Relaxed structures from a DFT study of a Si dangling bond (backed by two Si and one O) near the interface of HfSiO4 on Si(001)

They can include metastable forms and reference structures, such as a clean host or a free molecule. Learned potentials proposed many of the starting structures, and made any amorphous part.

A reaction's end (H6Hf19O88Si123), relaxed in r2SCAN:
236
Lattice="10.8885 0 0 0 10.8885 0 -1.2979 0.0441 32.6726" pbc="T T T"
O 9.28 1.457 0.145
O 3.598 6.823 0.081
O 1.256 3.992 0.216
Si 4.837 5.783 0.43
Si 5.64 10.262 0.444
Si 0.264 5.268 0.511
Si 8.13 2.526 0.626
Si 7.45 8.669 0.626
Si 10.376 0.367 0.696
Si 2.559 7.942 0.723
Si 2.327 2.896 0.831
Si 6.504 1.26 1.759
Si 9.34 4.201 1.751
Si 6.466 6.887 1.788
Si 3.895 4.175 1.94
Si 3.856 9.544 1.852
Si 9.207 9.591 1.885
Si 1.058 1.415 2.075
Si 1.122 6.772 2.09
Si 7.898 5.506 3.098
Si 5.229 2.697 3.171
Si 10.57 8.205 3.243
Si 2.487 10.889 3.248
Si 7.87 0.045 3.28
Si 10.592 2.859 3.304
Si 5.138 8.162 3.278
Si 2.522 5.448 3.398
Si 6.587 4.102 4.518
Si 3.827 1.397 4.585
Si 9.237 1.437 4.613
Si 9.204 6.834 4.574
Si 1.097 9.541 4.592
Si 6.514 9.546 4.619
Si 1.096 4.116 4.694
Si 3.84 6.844 4.707
Si 10.627 0.048 5.932
Si 5.162 0.033 5.967
Si 2.46 2.721 5.989
Si 7.897 2.781 5.97
Si 5.231 5.441 5.953
Si 10.589 5.502 5.968
Si 2.439 8.207 6.001
Si 7.874 8.182 5.971
Si 1.089 1.37 7.348
Si 6.532 1.402 7.31
Si 3.835 4.104 7.308
Si 9.257 4.126 7.346
Si 1.066 6.845 7.331
Si 9.263 9.563 7.289
Si 6.544 6.812 7.356
Si 3.804 9.571 7.353
Si 7.894 0.024 8.649
Si 2.454 5.472 8.648
Si 2.444 0.025 8.726
Si -0.271 2.75 8.696
Si 5.183 2.755 8.676
Si 7.904 5.467 8.728
Si -0.282 8.212 8.675
Si 5.164 8.186 8.7
Si 3.837 1.407 10.041
Si 9.227 1.377 10.033
Si 1.118 4.12 10.032
Si 3.781 6.822 10.049
Si 6.554 9.555 10.041
Si 6.521 4.099 10.072
Si 9.265 6.858 10.054
Si 1.074 9.533 10.065
Si 5.194 0.04 11.39
Si 7.858 2.704 11.425
Si 2.504 2.784 11.392
Si -0.243 5.493 11.378
Si 5.149 5.474 11.412
Si 2.429 8.169 11.437
Si 7.896 8.194 11.429
Si -0.309 10.898 11.383
Si 1.113 1.382 12.635
Si 9.256 4.119 12.667
Si 3.839 9.56 12.724
Si 3.839 4.124 12.834
Si 1.077 6.808 12.832
Si 6.502 6.833 12.77
Si 9.241 9.561 12.807
Si 6.497 1.358 12.852
Si -0.222 2.757 13.932
Si 2.447 0.043 14.009
Si 7.86 5.401 14.046
Si 5.175 8.246 14.145
Si 5.16 2.746 14.247
Si 2.475 5.475 14.21
Si -0.314 8.176 14.172
Si 7.857 10.866 14.216
Si 9.326 1.451 15.299
Si 1.061 4.035 15.424
Si 9.094 6.822 15.436
Si 1.158 9.567 15.408
Si 3.673 1.379 15.511
Si 6.61 4.074 15.581
Si 3.862 6.871 15.553
Si 6.528 9.495 15.688
Si -0.123 0.196 16.614
Si -0.495 5.3 16.586
Si 5.629 5.875 16.717
Si 8.364 2.966 16.799
Si 2.74 8.524 16.827
Si 4.901 10.785 16.827
Si 2.019 2.445 16.894
Si 7.325 7.543 16.887
O 9.367 4.202 17.256
O 0.904 1.274 17.386
O 3.854 9.634 17.527
H 9.983 10.334 17.625
O 0.328 6.182 17.672
O 5.358 0.812 18.114
O 8.204 2.037 18.101
H 5.257 5.522 18.11
O 2.072 8.206 18.288
O 2.381 2.983 18.376
O 7.627 7.534 18.501
Hf 0.573 7.164 19.314
O 3.141 0.633 19.616
Si 4.774 0.991 19.606
O -0.324 0.444 19.837
O 9.901 8.558 19.77
Hf 3.187 9.407 19.896
Hf 8.828 1.714 19.96
Hf 1.505 2.085 19.975
O 9.804 5.878 20.002
O -0.125 3.252 20.142
O 4.146 7.723 20.092
O 5.079 2.44 20.224
O 4.318 5.038 20.244
O 7.497 0.379 20.302
O 1.933 6.245 20.326
O 1.258 9.208 20.342
O 8.314 3.631 20.449
Hf 8.232 7.28 20.364
Si -0.242 9.835 20.508
O 5.188 10.528 20.474
Si 9.706 4.381 20.717
Si 3.504 6.361 20.735
Si 4.226 3.61 20.998
O 2.687 3.158 21.092
O 7.582 8.977 21.27
Si 6.609 10.353 21.443
O 7.032 6.211 21.65
O 1.373 0.933 21.886
O 9.328 1.648 22.106
O 3.155 9.745 22.054
O -0.64 9.892 22.07
O 9.954 4.724 22.292
O 3.607 6.558 22.316
O 9.282 7.349 22.343
O 4.891 3.87 22.489
O 5.722 9.234 22.609
Si 2.653 0.28 22.714
O 6.904 0.56 22.654
O 3.822 1.339 22.904
Si 8.015 1.655 23.123
Si 9.649 6.025 23.22
Hf 7.329 7.986 23.19
Hf -0.191 0.38 23.316
Hf 6.544 5.02 23.318
Hf 4.119 8.178 23.328
O 7.347 3.106 23.362
O 5.723 6.949 23.898
O 8.236 5.888 24.049
O 2.066 7.983 24.022
O 1.846 10.892 24.109
Hf 4.531 2.682 24.183
O 0.027 6.178 24.186
O 8.897 0.969 24.349
O 7.831 9.114 24.657
Si 1.332 6.805 24.88
O 5.663 1.33 24.994
O -0.234 9.995 24.951
O 5.587 4.374 25.145
O 2.427 5.644 25.201
O 3.962 9.188 25.171
O 2.977 3.092 25.33
Hf 1.737 9.416 25.734
Hf 8.861 10.284 25.794
Si 2.503 4.375 26.205
O 0.966 7.659 26.208
Si 5.907 1.102 26.55
Si 4.525 9.272 26.693
O 7.432 0.641 26.881
O -1.064 1.126 26.93
O 1.055 4.271 26.941
O 5.031 10.752 27.046
O 5.661 8.184 27.08
Hf 5.683 4.435 27.184
O 5.683 2.5 27.298
O 1.169 10.566 27.262
O 3.575 4.599 27.433
O 8.975 9.135 27.404
O 3.163 9.096 27.534
O 7.579 4.84 27.672
Si 0.187 0.748 27.825
O 1.119 1.994 28.375
Hf 8.373 1.093 28.64
O 5.148 6.151 28.637
Si 5.785 7.648 28.633
O 9.481 3.233 28.678
Hf 0.554 4.069 28.78
Si 8.611 4.637 28.895
Si 8.457 8.876 28.904
O 3.547 0.822 29.032
O 7.369 7.663 29.018
O -0.937 5.611 29.051
O -0.626 0.334 29.205
O 7.818 10.259 29.439
Si 2.319 1.676 29.541
O 5.255 3.806 29.537
O 4.899 8.568 29.603
Hf 3.665 5.023 29.692
O 1.593 5.683 29.651
Hf 3.334 9.768 29.672
O 7.178 2.058 29.799
O -1.101 8.506 29.83
O 2.436 3.282 29.851
O 1.603 8.746 29.931
O 7.731 4.548 30.265
Si 6.559 3.402 30.412
Hf 0.171 7.002 30.398
O 1.59 0.636 30.569
H -0.231 2.712 30.558
Hf 0.183 10.087 30.73
H -0.016 3.242 31.046
O 3.963 5.378 31.584
O 3.851 10.268 31.569
O -0.927 6.071 31.739
H 6.581 8.311 31.93
O 6.15 3.224 31.959
O 0.395 8.424 32.064
O -1.011 10.811 32.058
H 1.683 2.262 32.36

A reaction's end (H6Hf19O88Si123), relaxed in r2SCAN:
236
Lattice="10.8885 0 0 0 10.8885 0 -1.2979 0.0441 32.6726" pbc="T T T"
O 1.149 3.94 0.092
O 3.575 6.807 0.081
O 9.245 1.425 0.154
Si 4.808 5.761 0.436
Si 0.218 5.244 0.465
Si 5.622 10.225 0.454
Si 8.112 2.503 0.648
Si 7.422 8.628 0.632
Si 10.343 0.338 0.705
Si 2.538 7.923 0.73
Si 2.215 2.874 0.758
Si 6.482 1.224 1.767
Si 9.314 4.186 1.758
Si 6.432 6.858 1.803
Si 3.824 4.123 1.884
Si 3.831 9.524 1.86
Si 9.178 9.556 1.887
Si 1.012 1.403 2.08
Si 1.09 6.729 2.068
Si 5.178 2.67 3.145
Si 7.866 5.482 3.107
Si 10.544 8.167 3.234
Si 2.455 10.877 3.243
Si 7.849 0.016 3.287
Si 10.558 2.845 3.316
Si 5.11 8.143 3.288
Si 2.492 5.411 3.377
Si 6.54 4.074 4.506
Si 3.796 1.378 4.584
Si 9.207 1.416 4.618
Si 9.176 6.811 4.577
Si 1.066 9.517 4.582
Si 6.489 9.525 4.627
Si 1.07 4.097 4.697
Si 3.805 6.812 4.697
Si 10.6 0.026 5.93
Si 5.133 0.015 5.967
Si 2.433 2.702 5.991
Si 7.856 2.759 5.965
Si 5.199 5.419 5.95
Si 10.562 5.483 5.971
Si 2.408 8.183 5.992
Si 7.849 8.162 5.976
Si 1.062 1.349 7.347
Si 6.5 1.384 7.314
Si 3.807 4.086 7.312
Si 9.223 4.105 7.341
Si 1.037 6.829 7.333
Si 3.775 9.549 7.348
Si 9.236 9.546 7.292
Si 6.514 6.79 7.354
Si -0.301 2.732 8.693
Si 5.156 2.739 8.681
Si 7.876 5.449 8.728
Si 2.427 5.457 8.65
Si -0.308 8.197 8.679
Si 5.137 8.168 8.698
Si 2.419 10.894 8.725
Si 7.868 10.897 8.651
Si 3.809 1.39 10.043
Si 9.2 1.362 10.036
Si 1.089 4.104 10.031
Si 6.526 9.539 10.042
Si 6.495 4.084 10.076
Si 3.755 6.807 10.052
Si 9.238 6.842 10.056
Si 1.048 9.519 10.069
Si 5.17 0.027 11.393
Si 7.834 2.692 11.429
Si 2.477 2.771 11.394
Si -0.268 5.479 11.38
Si 5.125 5.463 11.416
Si 2.405 8.157 11.441
Si 7.871 8.181 11.431
Si -0.333 10.886 11.387
Si 1.087 1.371 12.641
Si 9.231 4.107 12.672
Si 3.815 9.548 12.729
Si 3.814 4.113 12.837
Si 1.053 6.796 12.835
Si 6.478 6.823 12.775
Si 9.216 9.55 12.811
Si 6.473 1.346 12.856
Si -0.245 2.749 13.939
Si 2.425 0.034 14.014
Si 7.838 5.393 14.053
Si 2.453 5.467 14.215
Si -0.337 8.166 14.176
Si 5.152 8.238 14.152
Si 7.834 10.856 14.221
Si 5.137 2.738 14.25
Si 9.302 1.442 15.305
Si 1.038 4.029 15.429
Si 9.072 6.815 15.444
Si 1.136 9.558 15.413
Si 3.651 1.373 15.516
Si 6.588 4.067 15.587
Si 3.841 6.864 15.562
Si 6.506 9.488 15.696
Si -0.145 0.188 16.619
Si -0.514 5.296 16.596
Si 5.609 5.868 16.726
Si 8.343 2.961 16.805
Si 2.72 8.521 16.834
Si 4.881 10.784 16.835
Si 1.997 2.438 16.898
Si 7.305 7.538 16.899
O 9.346 4.196 17.262
O 0.884 1.268 17.386
O 3.833 9.634 17.537
H 9.965 10.329 17.636
O 0.307 6.176 17.685
O 5.339 0.813 18.12
O 8.186 2.035 18.11
H 5.236 5.513 18.117
O 2.053 8.205 18.297
O 2.359 2.979 18.38
O 7.611 7.534 18.512
Hf 0.56 7.163 19.324
O 3.129 0.639 19.628
Si 4.762 0.995 19.616
O -0.334 0.449 19.849
O 9.891 8.562 19.783
Hf 3.173 9.412 19.903
Hf 8.817 1.719 19.967
Hf 1.494 2.093 19.989
O 9.789 5.883 20.017
O 4.133 7.729 20.1
O 5.069 2.444 20.237
O -0.138 3.259 20.155
O 7.488 0.384 20.312
O 4.309 5.043 20.257
O 1.922 6.249 20.337
Hf 8.22 7.289 20.377
O 1.248 9.213 20.355
O 8.3 3.635 20.457
Si -0.252 9.841 20.52
O 5.179 10.534 20.483
Si 9.69 4.385 20.73
Si 3.494 6.366 20.746
Si 4.219 3.616 21.014
O 2.679 3.164 21.102
O 7.577 8.986 21.285
Si 6.599 10.361 21.453
O 7.023 6.222 21.666
O 1.366 0.945 21.898
O 9.314 1.659 22.116
O 3.149 9.756 22.063
O -0.649 9.902 22.082
O 9.935 4.727 22.305
O 3.602 6.566 22.326
O 9.274 7.358 22.359
O 4.884 3.878 22.504
O 5.716 9.243 22.619
Si 2.646 0.291 22.725
O 6.893 0.568 22.664
O 3.818 1.345 22.926
Si 8.001 1.667 23.132
Si 9.641 6.031 23.233
Hf 7.326 8.003 23.21
Hf -0.202 0.393 23.326
Hf 6.532 5.039 23.333
Hf 4.11 8.189 23.335
O 7.318 3.109 23.377
O 5.717 6.963 23.912
O 2.058 7.994 24.026
O 8.229 5.897 24.066
O 1.834 10.899 24.115
Hf 4.559 2.676 24.2
O 0.026 6.178 24.192
O 8.886 0.994 24.363
O 7.821 9.14 24.675
Si 1.328 6.815 24.886
O 5.667 1.308 25.025
O -0.252 10.018 24.966
O 5.605 4.381 25.172
O 2.433 5.663 25.208
O 3.956 9.207 25.173
O 2.998 3.11 25.329
Hf 1.728 9.427 25.737
Hf 8.846 10.321 25.809
Si 2.518 4.389 26.205
O 0.952 7.67 26.21
Si 5.896 1.099 26.589
Si 4.516 9.266 26.697
O 7.432 0.681 26.93
O 1.058 4.277 26.925
O -1.069 1.173 26.959
O 5.644 8.165 27.07
O 5.047 10.73 27.085
Hf 5.701 4.424 27.21
O 1.178 10.607 27.24
O 5.614 2.495 27.318
O 3.578 4.611 27.444
O 8.967 9.173 27.418
O 3.148 9.098 27.531
O 7.62 4.725 27.723
Si 0.193 0.771 27.831
O 1.123 2.01 28.39
O 5.18 6.141 28.645
Si 5.789 7.65 28.627
Hf 8.393 1.103 28.687
Hf 0.592 4.098 28.772
O 9.561 3.22 28.878
Si 8.459 8.895 28.918
Si 8.643 4.616 28.972
O -0.927 5.625 29.049
O 7.372 7.681 29.009
O 3.537 0.843 29.058
O -0.607 0.312 29.202
O 7.824 10.273 29.476
Si 2.308 1.697 29.57
O 5.244 3.81 29.569
O 1.61 5.721 29.641
O 4.891 8.564 29.591
Hf 3.67 5.047 29.698
Hf 3.333 9.777 29.671
O 7.177 2.091 29.802
O -1.1 8.516 29.835
O 2.388 3.318 29.867
O 1.6 8.77 29.931
O 7.724 4.581 30.317
Si 6.56 3.425 30.438
Hf 0.167 7.018 30.4
O 1.577 0.661 30.596
Hf 0.186 10.1 30.748
O 3.962 5.386 31.59
O 3.837 10.232 31.576
H 4.132 2.171 31.677
O -0.964 6.103 31.726
H 6.55 8.268 31.936
H 3.454 2.121 31.975
O 6.157 3.23 31.983
O 0.394 8.425 32.066
O -1.034 10.796 32.067
H 1.528 2.186 32.307

A reaction's end (H6Hf19O88Si123), relaxed in r2SCAN:
236
Lattice="10.8885 0 0 0 10.8885 0 -1.2979 0.0441 32.6726" pbc="T T T"
O 1.161 3.94 0.087
O 3.578 6.81 0.081
O 9.242 1.429 0.154
Si 4.808 5.762 0.439
Si 0.224 5.238 0.466
Si 5.623 10.221 0.458
Si 8.111 2.509 0.65
Si 7.426 8.63 0.632
Si 10.34 0.343 0.705
Si 2.538 7.923 0.73
Si 2.233 2.876 0.751
Si 6.48 1.227 1.766
Si 9.32 4.185 1.762
Si 6.436 6.858 1.802
Si 3.826 4.129 1.893
Si 3.831 9.523 1.862
Si 9.179 9.561 1.889
Si 1.021 1.407 2.07
Si 1.091 6.728 2.068
Si 5.18 2.673 3.148
Si 7.87 5.483 3.107
Si 10.546 8.169 3.234
Si 2.456 10.88 3.241
Si 7.848 0.02 3.287
Si 10.567 2.844 3.314
Si 5.113 8.143 3.288
Si 2.494 5.416 3.382
Si 6.544 4.076 4.506
Si 3.797 1.38 4.584
Si 9.211 1.418 4.617
Si 9.178 6.814 4.578
Si 1.069 9.519 4.581
Si 6.49 9.527 4.627
Si 1.073 4.099 4.699
Si 3.808 6.816 4.7
Si 10.602 0.027 5.93
Si 5.134 0.018 5.968
Si 2.435 2.704 5.993
Si 7.86 2.762 5.965
Si 5.202 5.421 5.951
Si 10.564 5.485 5.971
Si 2.411 8.187 5.993
Si 7.85 8.165 5.976
Si 1.063 1.351 7.348
Si 6.503 1.386 7.313
Si 3.809 4.088 7.312
Si 9.225 4.108 7.343
Si 1.039 6.832 7.333
Si 9.238 9.548 7.293
Si 3.776 9.552 7.35
Si 6.516 6.793 7.355
Si -0.299 2.734 8.694
Si 5.158 2.741 8.681
Si 2.428 5.46 8.65
Si 7.878 5.451 8.729
Si -0.307 8.199 8.679
Si 5.139 8.171 8.699
Si 2.419 10.897 8.726
Si 7.869 10.899 8.652
Si 3.81 1.393 10.044
Si 9.201 1.365 10.037
Si 1.09 4.106 10.031
Si 6.527 9.542 10.043
Si 6.496 4.086 10.077
Si 3.756 6.81 10.053
Si 9.239 6.845 10.057
Si 1.049 9.521 10.07
Si 5.17 0.029 11.394
Si 7.835 2.694 11.43
Si 2.478 2.774 11.395
Si -0.267 5.482 11.381
Si 5.126 5.465 11.417
Si 2.406 8.159 11.442
Si 7.872 8.184 11.432
Si -0.333 10.889 11.388
Si 1.088 1.374 12.641
Si 9.232 4.11 12.673
Si 3.815 9.551 12.73
Si 3.814 4.116 12.838
Si 1.054 6.799 12.836
Si 6.479 6.825 12.776
Si 9.216 9.552 12.812
Si 6.473 1.349 12.857
Si -0.245 2.751 13.94
Si 2.425 0.036 14.015
Si 7.839 5.396 14.054
Si 2.453 5.47 14.216
Si -0.337 8.168 14.177
Si 5.153 8.24 14.153
Si 7.834 10.859 14.222
Si 5.138 2.74 14.251
Si 9.302 1.445 15.306
Si 1.038 4.032 15.43
Si 9.071 6.818 15.445
Si 1.135 9.561 15.414
Si 3.651 1.375 15.517
Si 6.588 4.07 15.587
Si 3.84 6.867 15.563
Si 6.505 9.491 15.698
Si -0.145 0.191 16.62
Si -0.515 5.298 16.597
Si 5.608 5.87 16.727
Si 8.342 2.963 16.806
Si 2.719 8.523 16.836
Si 4.88 10.786 16.837
Si 1.996 2.441 16.9
Si 7.305 7.541 16.9
O 9.346 4.198 17.263
O 0.883 1.27 17.388
O 3.832 9.636 17.539
H 9.965 10.331 17.636
O 0.306 6.178 17.687
O 5.337 0.816 18.122
O 8.185 2.038 18.111
H 5.236 5.515 18.118
O 2.052 8.208 18.298
O 2.357 2.982 18.382
O 7.609 7.537 18.514
Hf 0.557 7.166 19.326
O 3.126 0.642 19.629
Si 4.759 0.998 19.617
O -0.338 0.452 19.85
O 9.888 8.564 19.785
Hf 3.17 9.415 19.904
Hf 8.813 1.722 19.968
Hf 1.491 2.096 19.989
O 9.786 5.886 20.019
O 4.13 7.732 20.102
O 5.066 2.447 20.238
O -0.14 3.261 20.157
O 7.484 0.387 20.314
O 4.306 5.046 20.259
O 1.919 6.252 20.34
Hf 8.217 7.291 20.379
O 1.245 9.216 20.355
O 8.296 3.638 20.458
Si -0.255 9.844 20.521
O 5.176 10.536 20.485
Si 9.687 4.388 20.731
Si 3.491 6.369 20.747
Si 4.216 3.618 21.015
O 2.676 3.167 21.103
O 7.574 8.989 21.287
Si 6.596 10.363 21.455
O 7.02 6.225 21.667
O 1.362 0.947 21.899
O 9.31 1.661 22.118
O 3.145 9.758 22.065
O -0.652 9.905 22.084
O 9.931 4.73 22.307
O 3.599 6.569 22.328
O 9.27 7.361 22.361
O 4.88 3.881 22.506
O 5.712 9.246 22.621
Si 2.642 0.293 22.727
O 6.889 0.572 22.666
O 3.814 1.348 22.928
Si 7.996 1.67 23.134
Si 9.636 6.034 23.234
Hf 7.323 8.006 23.212
Hf -0.206 0.396 23.328
Hf 6.528 5.042 23.335
Hf 4.106 8.192 23.336
O 7.314 3.113 23.378
O 5.713 6.966 23.914
O 2.054 7.996 24.028
O 8.225 5.9 24.067
O 1.829 10.902 24.116
Hf 4.555 2.679 24.201
O 0.022 6.181 24.194
O 8.881 0.997 24.365
O 7.817 9.143 24.677
Si 1.324 6.817 24.888
O 5.665 1.313 25.027
O -0.257 10.021 24.968
O 5.599 4.384 25.174
O 2.429 5.665 25.211
O 3.95 9.209 25.175
O 2.993 3.111 25.331
Hf 1.721 9.43 25.738
Hf 8.841 10.324 25.812
Si 2.513 4.39 26.206
O 0.948 7.673 26.212
Si 5.892 1.103 26.59
Si 4.511 9.271 26.699
O 7.425 0.682 26.933
O 1.052 4.278 26.926
O 9.812 1.175 26.962
O 5.64 8.172 27.072
O 5.038 10.736 27.085
Hf 5.696 4.427 27.212
O 1.17 10.608 27.243
O 5.611 2.499 27.32
O 3.572 4.612 27.446
O 8.962 9.174 27.419
O 3.143 9.1 27.534
O 7.615 4.729 27.721
Si 0.185 0.772 27.834
O 1.115 2.012 28.394
O 5.173 6.145 28.643
Si 5.783 7.653 28.629
Hf 8.385 1.107 28.692
Hf 0.585 4.1 28.773
O 9.553 3.222 28.878
Si 8.453 8.897 28.919
Si 8.636 4.619 28.971
O -0.933 5.628 29.048
O 7.366 7.683 29.012
O 3.524 0.841 29.053
O -0.615 0.314 29.205
O 7.817 10.274 29.477
Si 2.301 1.699 29.573
O 5.24 3.816 29.569
O 1.604 5.724 29.64
O 4.884 8.564 29.595
Hf 3.664 5.049 29.696
Hf 3.325 9.777 29.669
O 7.169 2.092 29.812
O -1.106 8.517 29.836
O 2.382 3.32 29.867
O 1.595 8.77 29.931
O 7.716 4.585 30.314
Si 6.551 3.429 30.444
Hf 0.161 7.018 30.4
O 1.571 0.659 30.598
Hf 0.179 10.1 30.749
H 3.908 1.658 31.601
O 3.954 5.375 31.592
O 3.841 10.246 31.576
O -0.966 6.101 31.727
H 3.827 2.379 31.762
H 6.554 8.271 31.936
O 6.16 3.253 31.993
O 0.392 8.424 32.067
O -1.043 10.794 32.066
H 1.577 2.204 32.309

A reaction's end (H6Hf19O88Si123), relaxed in r2SCAN:
236
Lattice="10.8885 0 0 0 10.8885 0 -1.2979 0.0441 32.6726" pbc="T T T"
O 1.165 3.939 0.086
O 3.581 6.81 0.08
O 9.244 1.429 0.153
Si 4.81 5.761 0.438
Si 0.227 5.236 0.465
Si 5.625 10.22 0.457
Si 8.113 2.509 0.649
Si 7.428 8.628 0.632
Si 10.342 0.342 0.703
Si 2.54 7.922 0.729
Si 2.236 2.875 0.75
Si 6.482 1.226 1.765
Si 9.322 4.185 1.76
Si 6.438 6.857 1.801
Si 3.828 4.129 1.893
Si 3.833 9.522 1.861
Si 9.181 9.56 1.888
Si 1.024 1.406 2.068
Si 1.094 6.727 2.068
Si 5.182 2.672 3.147
Si 7.873 5.482 3.106
Si 10.549 8.168 3.233
Si 2.459 10.879 3.24
Si 7.851 0.02 3.286
Si 10.57 2.844 3.312
Si 5.116 8.142 3.288
Si 2.496 5.416 3.382
Si 6.547 4.075 4.505
Si 3.8 1.379 4.583
Si 9.213 1.417 4.615
Si 9.18 6.813 4.577
Si 1.071 9.519 4.58
Si 6.492 9.526 4.627
Si 1.075 4.098 4.697
Si 3.811 6.816 4.7
Si 10.604 0.026 5.929
Si 5.136 0.017 5.967
Si 2.437 2.704 5.992
Si 7.863 2.761 5.964
Si 5.205 5.42 5.95
Si 10.566 5.484 5.97
Si 2.413 8.186 5.993
Si 7.853 8.164 5.975
Si 1.066 1.351 7.347
Si 6.505 1.385 7.312
Si 3.812 4.088 7.312
Si 9.227 4.108 7.341
Si 1.042 6.831 7.331
Si 9.24 9.547 7.292
Si 3.778 9.552 7.349
Si 6.519 6.792 7.354
Si 2.43 5.459 8.649
Si -0.297 2.733 8.693
Si 5.16 2.74 8.68
Si 7.88 5.451 8.728
Si -0.304 8.198 8.678
Si 5.141 8.17 8.698
Si 2.421 10.897 8.725
Si 7.871 10.898 8.65
Si 3.813 1.392 10.043
Si 9.203 1.364 10.035
Si 1.092 4.106 10.03
Si 6.53 9.541 10.041
Si 6.498 4.086 10.076
Si 3.759 6.809 10.052
Si 9.241 6.844 10.056
Si 1.051 9.521 10.069
Si 5.173 0.028 11.393
Si 7.837 2.694 11.429
Si 2.481 2.773 11.394
Si -0.265 5.481 11.38
Si 5.128 5.464 11.416
Si 2.408 8.159 11.441
Si 7.874 8.183 11.431
Si -0.331 10.888 11.387
Si 1.09 1.373 12.64
Si 9.234 4.109 12.672
Si 3.817 9.55 12.729
Si 3.816 4.115 12.837
Si 1.056 6.798 12.835
Si 6.481 6.825 12.775
Si 9.218 9.552 12.811
Si 6.475 1.348 12.856
Si -0.243 2.75 13.938
Si 2.427 0.036 14.014
Si 7.841 5.395 14.053
Si 2.455 5.469 14.215
Si -0.335 8.168 14.176
Si 5.154 8.24 14.152
Si 7.836 10.858 14.221
Si 5.139 2.739 14.25
Si 9.304 1.444 15.305
Si 1.04 4.032 15.429
Si 9.073 6.817 15.444
Si 1.137 9.56 15.413
Si 3.652 1.375 15.516
Si 6.589 4.069 15.586
Si 3.842 6.866 15.562
Si 6.507 9.49 15.697
Si -0.143 0.191 16.619
Si -0.513 5.297 16.596
Si 5.61 5.87 16.726
Si 8.344 2.963 16.805
Si 2.721 8.522 16.834
Si 4.882 10.785 16.835
Si 1.998 2.441 16.899
Si 7.306 7.54 16.899
O 9.348 4.198 17.262
O 0.885 1.27 17.387
O 3.833 9.636 17.537
H 9.966 10.331 17.635
O 0.308 6.177 17.685
O 5.339 0.816 18.121
O 8.186 2.037 18.11
H 5.237 5.514 18.117
O 2.053 8.207 18.297
O 2.359 2.982 18.381
O 7.61 7.536 18.513
Hf 0.559 7.166 19.324
O 3.128 0.641 19.628
Si 4.76 0.998 19.616
O -0.337 0.452 19.849
O 9.889 8.564 19.783
Hf 3.172 9.415 19.902
Hf 8.814 1.722 19.967
Hf 1.493 2.095 19.988
O 9.787 5.886 20.017
O 4.132 7.731 20.101
O 5.067 2.446 20.237
O -0.139 3.261 20.155
O 7.485 0.387 20.312
O 4.307 5.045 20.258
O 1.92 6.252 20.338
Hf 8.219 7.291 20.377
O 1.247 9.216 20.354
O 8.298 3.637 20.457
Si -0.253 9.843 20.52
O 5.177 10.536 20.483
Si 9.689 4.388 20.73
Si 3.492 6.369 20.746
Si 4.217 3.618 21.014
O 2.677 3.166 21.102
O 7.575 8.989 21.286
Si 6.597 10.363 21.453
O 7.021 6.225 21.666
O 1.364 0.947 21.898
O 9.311 1.661 22.117
O 3.146 9.758 22.063
O -0.65 9.904 22.082
O 9.933 4.73 22.305
O 3.6 6.568 22.327
O 9.272 7.36 22.36
O 4.881 3.88 22.505
O 5.713 9.246 22.62
Si 2.643 0.293 22.725
O 6.89 0.571 22.665
O 3.816 1.347 22.927
Si 7.998 1.67 23.133
Si 9.638 6.033 23.233
Hf 7.324 8.005 23.21
Hf -0.205 0.395 23.326
Hf 6.53 5.041 23.334
Hf 4.108 8.191 23.335
O 7.315 3.112 23.377
O 5.715 6.966 23.913
O 2.056 7.995 24.027
O 8.226 5.899 24.066
O 1.83 10.901 24.115
Hf 4.557 2.678 24.2
O 0.023 6.18 24.192
O 8.883 0.996 24.363
O 7.818 9.143 24.675
Si 1.325 6.816 24.887
O 5.667 1.312 25.026
O -0.256 10.02 24.966
O 5.601 4.383 25.173
O 2.43 5.664 25.21
O 3.952 9.209 25.174
O 2.996 3.111 25.329
Hf 1.722 9.43 25.736
Hf 8.842 10.323 25.811
Si 2.515 4.389 26.205
O 0.949 7.672 26.21
Si 5.894 1.102 26.59
Si 4.513 9.27 26.698
O 7.427 0.681 26.933
O 1.054 4.277 26.926
O 9.814 1.174 26.961
O 5.642 8.17 27.071
O 5.041 10.734 27.084
Hf 5.698 4.426 27.211
O 1.173 10.608 27.241
O 5.612 2.497 27.32
O 3.575 4.611 27.445
O 8.964 9.173 27.418
O 3.145 9.099 27.533
O 7.618 4.727 27.72
Si 0.187 0.771 27.833
O 1.117 2.011 28.394
O 5.176 6.143 28.642
Si 5.786 7.652 28.628
Hf 8.387 1.105 28.692
Hf 0.588 4.099 28.772
O 9.556 3.221 28.878
Si 8.455 8.896 28.918
Si 8.639 4.617 28.971
O -0.93 5.626 29.048
O 7.368 7.682 29.01
O 3.525 0.838 29.052
O -0.613 0.312 29.203
O 7.819 10.273 29.476
Si 2.303 1.697 29.573
O 5.242 3.815 29.569
O 1.607 5.723 29.64
O 4.886 8.562 29.594
Hf 3.666 5.048 29.696
Hf 3.327 9.775 29.668
O 7.172 2.091 29.811
O -1.104 8.515 29.835
O 2.385 3.319 29.866
O 1.597 8.769 29.93
O 7.719 4.584 30.314
Si 6.554 3.428 30.443
Hf 0.163 7.017 30.4
O 1.573 0.659 30.599
Hf 0.181 10.1 30.749
H 3.906 1.651 31.602
O 3.956 5.374 31.592
O 3.842 10.244 31.576
H 3.844 2.377 31.749
O -0.964 6.101 31.727
H 6.556 8.27 31.935
O 6.163 3.253 31.992
O 0.394 8.424 32.066
O -1.043 10.792 32.064
H 1.582 2.206 32.308
